First-principles data

We ran transition-state theory on PBEsol with r2SCAN+rVV10's prefactor on a N adatom on Cu(110) (remark: the same calculation in r2SCAN+rVV10 missed its lab check on barriers) and found that its hop frequency per pathway in the easiest direction at 25 °C is 4.7e+06 s⁻¹, its hop frequency per pathway in the easiest direction at 100 °C is 8.3e+07 s⁻¹, its hop frequency per pathway in the easiest direction at 250 °C is 2.2e+09 s⁻¹ and its hop frequency per pathway in the easiest direction at 400 °C is 1.3e+10 s⁻¹. When a single Cu adatom on Ru(0001) with 0.25 ML Mn substituted into the top layer is calculated with transition-state theory on RPBE with PBEsol's prefactor (remark: not checked against measurements; the added element's arrangement is assumed), the hop frequency per pathway in the easiest direction at 25 °C is 1.5e+08 s⁻¹, the hop frequency per pathway in the easiest direction at 100 °C is 1e+09 s⁻¹, the hop frequency per pathway in the easiest direction at 250 °C is 9.1e+09 s⁻¹ and the hop frequency per pathway in the easiest direction at 400 °C is 3e+10 s⁻¹. When a single Ru adatom on fcc Co(100) is calculated with transition-state theory on RPBE (remark: the same calculation in r2SCAN+rVV10 missed its lab check on barriers), the hop frequency per pathway in the easiest direction at 25 °C is 0.19 s⁻¹, the hop frequency per pathway in the easiest direction at 100 °C is 84 s⁻¹, the hop frequency per pathway in the easiest direction at 250 °C is 86000 s⁻¹ and the hop frequency per pathway in the easiest direction at 400 °C is 4e+06 s⁻¹. We ran transition-state theory on r2SCAN+rVV10 on a single W adatom atop a coherently strained Ag monolayer on W(110) (remark: not checked against measurements; the clean slab's structure differs between functionals; the added element's arrangement is assumed) and found that its hop frequency per pathway in the easiest direction at 25 °C is 1.7e+07 s⁻¹, its hop frequency per pathway in the easiest direction at 100 °C is 1.7e+08 s⁻¹, its hop frequency per pathway in the easiest direction at 250 °C is 2.3e+09 s⁻¹ and its hop frequency per pathway in the easiest direction at 400 °C is 1e+10 s⁻¹. We ran transition-state theory on PBEsol with r2SCAN+rVV10's prefactor on a single Nb adatom on Mo(110) (remark: the same calculation in r2SCAN+rVV10 missed its lab check on barriers) and found that its hop frequency per pathway in the easiest direction at 25 °C is 35000 s⁻¹, its hop frequency per pathway in the easiest direction at 100 °C is 1.2e+06 s⁻¹, its hop frequency per pathway in the easiest direction at 250 °C is 7.1e+07 s⁻¹ and its hop frequency per pathway in the easiest direction at 400 °C is 6.7e+08 s⁻¹. We ran transition-state theory on RPBE with r2SCAN+rVV10's prefactor on a single Co adatom on Ta(110) with 0.25 ML Sn substituted into the top layer (remark: not checked against measurements; functionals disagree on its spin; the added element's arrangement is assumed) and found that its hop frequency per pathway in the easiest direction at 25 °C is 1.1e-08 s⁻¹, its hop frequency per pathway in the easiest direction at 100 °C is 0.00014 s⁻¹, its hop frequency per pathway in the easiest direction at 250 °C is 6.6 s⁻¹ and its hop frequency per pathway in the easiest direction at 400 °C is 2600 s⁻¹. When a homoepitaxial Ir adatom on Ir(100) is calculated with transition-state theory on r2SCAN+rVV10 (remark: this method missed its lab check on barriers), the hop frequency per pathway in the easiest direction at 25 °C is 2.4e-09 s⁻¹, the hop frequency per pathway in the easiest direction at 100 °C is 3.9e-05 s⁻¹, the hop frequency per pathway in the easiest direction at 250 °C is 2.4 s⁻¹ and the hop frequency per pathway in the easiest direction at 400 °C is 1100 s⁻¹.